DFT results

formula  system  functional  remark  result
α-cristobalite SiO2(101) with 4.9 single silanols per nm²  etch step (*O)3SiBr + HCl(g) → (*O)2SiBrCl + *OH (HCl breaking the Si-O back bond), 1.63 nm² cell  transition-state theory on RPBE//r2SCAN+rVV10  r2SCAN+rVV10 missed its lab check on barriers  log10 of the rate of crossing the barrier in s⁻¹ (from the gas at 1 Torr, per free site, 25 °C) -29.7; log10 of the rate of crossing the barrier in s⁻¹ (from the gas at 1 Torr, per free site, 250 °C) -16.1; log10 of the rate of crossing the barrier in s⁻¹ (from the gas at 1 Torr, per free site, 600 °C) -8.8
otherwise H-covered 4H-SiC(0001)  reaction SiCl2(g) + CH3* → CH2(SiHCl2)* (insertion in a surface bond) at a surface Si atom, a neighbouring Si bears H, 0.98 nm² cell  transition-state theory on r2SCAN+rVV10  not checked against measurements  log10 of the rate of crossing the barrier in s⁻¹ (from the gas at 1 Torr, per free site, 1100 °C) -3.8; log10 of the rate of crossing the barrier in s⁻¹ (from the gas at 1 Torr, per free site, 1350 °C) -2.8; log10 of the rate of crossing the barrier in s⁻¹ (from the gas at 1 Torr, per free site, 1600 °C) -2.1
Ru(0001) clean surface  reaction H2O → OH* + H* (dissociative adsorption), surface supercell of 1.01 nm²  transition-state theory on RPBE//r2SCAN+rVV10  r2SCAN+rVV10 missed its lab check on barriers  log10 of the rate of crossing the barrier in s⁻¹ (from the gas at 1 Torr, per free site, 100 °C) -5.5; log10 of the rate of crossing the barrier in s⁻¹ (from the gas at 1 Torr, per free site, 200 °C) -3.8; log10 of the rate of crossing the barrier in s⁻¹ (from the gas at 1 Torr, per free site, 300 °C) -2.6; log10 of the rate of crossing the barrier in s⁻¹ (from the gas at 1 Torr, per free site, 400 °C) -1.8
hydrogen-covered Si$_{0.25}$Ge$_{0.75}$ (001) surface with 2×1 periodicity, apart from the reaction site  reaction Si2H6(g) → SiH3* + SiH3* (dissociative adsorption) at the two atoms of one dimer (bare Si and bare Si), surface supercell of 2.51 nm²  transition-state theory on RPBE//r2SCAN+rVV10  r2SCAN+rVV10 missed its lab check on barriers; one random arrangement of the alloy  log10 of the rate of crossing the barrier in s⁻¹ (from the gas at 1 Torr, per free site, 300 °C) -4.8; log10 of the rate of crossing the barrier in s⁻¹ (from the gas at 1 Torr, per free site, 400 °C) -3.8; log10 of the rate of crossing the barrier in s⁻¹ (from the gas at 1 Torr, per free site, 500 °C) -3.0
chlorine-passivated (2×1) reconstruction of the silicon (001) surface, outside the reaction site  reaction C2H4(g) → C2H4* (addition to dangling bonds; one C atom bonds to each site) at the two atoms of one dimer (bare Ge and bare Ge), surface supercell of 2.36 nm²  transition-state theory on r2SCAN+rVV10  this method missed its lab check on barriers  log10 of the rate of crossing the barrier in s⁻¹ (from the gas at 1 Torr, per free site, 800 °C) 4.6; log10 of the rate of crossing the barrier in s⁻¹ (from the gas at 1 Torr, per free site, 1000 °C) 4.2; log10 of the rate constant of crossing the barrier in s⁻¹ (from the adsorbed state, 400 °C) 10.5; log10 of the rate constant of crossing the barrier in s⁻¹ (from the adsorbed state, 600 °C) 10.9; log10 of the rate constant of crossing the barrier in s⁻¹ (from the adsorbed state, 800 °C) 11.2; log10 of the rate constant of crossing the barrier in s⁻¹ (from the adsorbed state, 1000 °C) 11.4
Si(001)-(2×1):Cl  reaction H2(g) + Cl* → H* + HCl(g) (exchange with a surface group; the two bonds swap partners) at a surface Si atom, surface supercell of 2.36 nm²  transition-state theory on rev-vdW-DF2//r2SCAN+rVV10  not checked against measurements  log10 of the rate of crossing the barrier in s⁻¹ (from the gas at 1 Torr, per free site, 400 °C) -10.2; log10 of the rate of crossing the barrier in s⁻¹ (from the gas at 1 Torr, per free site, 600 °C) -6.9; log10 of the rate of crossing the barrier in s⁻¹ (from the gas at 1 Torr, per free site, 800 °C) -4.8; log10 of the rate of crossing the barrier in s⁻¹ (from the gas at 1 Torr, per free site, 1000 °C) -3.3
non-crystalline Si$_3$N$_4$ with surface concentrations [NH$_2$] = 4.3 nm⁻² and [NH] = 4.3 nm⁻²  etch step (*N)3Si(NH2) + H2O(g) → (*N)2Si(NH2)(OH) + *NH (H2O breaking the Si-N back bond), Si site with initial Si-N bond lengths of 1.73, 1.73, 1.79 and 1.79 Å, cleavage of the 1.79 Å bond, 1.16 nm² surface cell  transition-state theory on RPBE//r2SCAN+rVV10  r2SCAN+rVV10 missed its lab check on barriers; its edge-sharing tetrahedra may be unusually reactive; one patch of a glass that a learned potential made; one site of one small amorphous model; the surface is metastable, as it has a lower form  log10 of the rate of crossing the barrier in s⁻¹ (from the gas at 1 Torr, per free site, 25 °C) -12.8; log10 of the rate of crossing the barrier in s⁻¹ (from the gas at 1 Torr, per free site, 250 °C) -6.8; log10 of the rate of crossing the barrier in s⁻¹ (from the gas at 1 Torr, per free site, 600 °C) -3.5; log10 of the rate constant of crossing the barrier in s⁻¹ (from the adsorbed state, 25 °C) -4.5
clean Si$_{0.75}$Ge$_{0.25}$(001)-(2×1) with a$_{in}$-plane = a_Si (ε = −1.0%)  reaction Si2H6(g) → Si2H5* + H* (dissociative adsorption; Si2H5 goes to the Ge atom and H to the Si atom) at the two atoms of one dimer (bare Si and bare Ge), surface supercell of 2.36 nm²  transition-state theory on HSE06-D3(BJ)//r2SCAN+rVV10  r2SCAN+rVV10 missed its lab check on barriers; one random arrangement of the alloy  log10 of the rate of crossing the barrier in s⁻¹ (from the gas at 1 Torr, per free site, 400 °C) 4.2; log10 of the rate of crossing the barrier in s⁻¹ (from the gas at 1 Torr, per free site, 600 °C) 3.6; log10 of the rate of crossing the barrier in s⁻¹ (from the gas at 1 Torr, per free site, 800 °C) 3.2; log10 of the rate of crossing the barrier in s⁻¹ (from the gas at 1 Torr, per free site, 1000 °C) 2.9; log10 of the rate constant of crossing the barrier in s⁻¹ (from the adsorbed state, 400 °C) 9.1; log10 of the rate constant of crossing the barrier in s⁻¹ (from the adsorbed state, 600 °C) 9.7
hydroxyl-terminated α-Al$_2$O$_3$(0001), 15.3 bridging OH per nm²  reaction O-MoF5* + H2O → O-MoF4(OH)* + HF (co-reactant's ligand exchange; following O-H* + MoF6 → O-MoF5* + HF; the grafted Mo is bonded to one O of the surface), surface supercell of 1.37 nm²  transition-state theory on RPBE//r2SCAN+rVV10  r2SCAN+rVV10 missed its lab check on barriers; the saddle may be that of another motion  log10 of the rate of crossing the barrier in s⁻¹ (from the gas at 1 Torr, per free site, 100 °C) -13.5; log10 of the rate of crossing the barrier in s⁻¹ (from the gas at 1 Torr, per free site, 200 °C) -10.8; log10 of the rate of crossing the barrier in s⁻¹ (from the gas at 1 Torr, per free site, 300 °C) -9.0; log10 of the rate of crossing the barrier in s⁻¹ (from the gas at 1 Torr, per free site, 400 °C) -7.7; log10 of the rate constant of crossing the barrier in s⁻¹ (from the adsorbed state, 100 °C) -6.3; log10 of the rate constant of crossing the barrier in s⁻¹ (from the adsorbed state, 200 °C) -3.0
α-AlF3(11-20)  ligand transfer F* + HCl → Cl* + HF, which hands Cl to a top Al atom (originally bonded to 5 F), 1.39 nm² cell  transition-state theory on HSE06-D3(BJ)//r2SCAN+rVV10  r2SCAN+rVV10 missed its lab check on barriers; a lower path may exist; the products lie above the transition state  log10 of the rate of crossing the barrier in s⁻¹ (from the gas at 1 Torr, per free site, 350 °C) 4.5; log10 of the rate constant of crossing the barrier in s⁻¹ (from the adsorbed state, 150 °C) 7.8; log10 of the rate constant of crossing the barrier in s⁻¹ (from the adsorbed state, 250 °C) 8.8; log10 of the rate constant of crossing the barrier in s⁻¹ (from the adsorbed state, 350 °C) 9.5
Ge(110) surface with all other surface sites capped by H  reaction SiH4(g) → SiH3* + H* (dissociative adsorption) at two bonded surface atoms (bare Ge and bare Ge), surface supercell of 1.36 nm²  transition-state theory on HSE06-D3(BJ)//r2SCAN+rVV10 with a ωB97M-V cluster correction  r2SCAN+rVV10 missed its lab check on barriers  log10 of the rate of crossing the barrier in s⁻¹ (from the gas at 1 Torr, per free site, 300 °C) -2.5; log10 of the rate of crossing the barrier in s⁻¹ (from the gas at 1 Torr, per free site, 400 °C) -1.7; log10 of the rate of crossing the barrier in s⁻¹ (from the gas at 1 Torr, per free site, 500 °C) -1.1; log10 of the rate constant of crossing the barrier in s⁻¹ (from the adsorbed state, 300 °C) 3.5; log10 of the rate constant of crossing the barrier in s⁻¹ (from the adsorbed state, 400 °C) 4.7; log10 of the rate constant of crossing the barrier in s⁻¹ (from the adsorbed state, 500 °C) 5.6
bare GaAs(110) surface  reaction SiH4(g) → SiH3* + H* (dissociative adsorption; SiH3 goes to the As atom and H to the Ga atom) at two top atoms that surface each other across a trough (bare Ga and bare As), surface supercell of 1.35 nm²  transition-state theory on HSE06-D3(BJ)//r2SCAN+rVV10  r2SCAN+rVV10 missed its lab check on barriers  log10 of the rate of crossing the barrier in s⁻¹ (from the gas at 1 Torr, per free site, 400 °C) 1.5; log10 of the rate of crossing the barrier in s⁻¹ (from the gas at 1 Torr, per free site, 550 °C) 1.6; log10 of the rate of crossing the barrier in s⁻¹ (from the gas at 1 Torr, per free site, 700 °C) 1.7; log10 of the rate constant of crossing the barrier in s⁻¹ (from the adsorbed state, 400 °C) 7.6; log10 of the rate constant of crossing the barrier in s⁻¹ (from the adsorbed state, 550 °C) 8.2; log10 of the rate constant of crossing the barrier in s⁻¹ (from the adsorbed state, 700 °C) 8.6
GaN(000$\bar{1}$) with adsorbed H  reaction SiH4(g) + H* → SiH3* + H2(g) (exchange with a surface group; the molecule's H atom bonds to the surface group's H atom, and the rest of the molecule stays on the surface) at a surface N atom, H on 3 of every 4 surface atoms, 1.05 nm² slab cell  transition-state theory on ωB97M-V//r2SCAN+rVV10  not checked against measurements  log10 of the rate of crossing the barrier in s⁻¹ (from the gas at 1 Torr, per free site, 700 °C) 0.1; log10 of the rate of crossing the barrier in s⁻¹ (from the gas at 1 Torr, per free site, 900 °C) 0.6; log10 of the rate of crossing the barrier in s⁻¹ (from the gas at 1 Torr, per free site, 1100 °C) 1.0; log10 of the rate constant of crossing the barrier in s⁻¹ (from the adsorbed state, 700 °C) 8.1; log10 of the rate constant of crossing the barrier in s⁻¹ (from the adsorbed state, 900 °C) 8.9; log10 of the rate constant of crossing the barrier in s⁻¹ (from the adsorbed state, 1100 °C) 9.4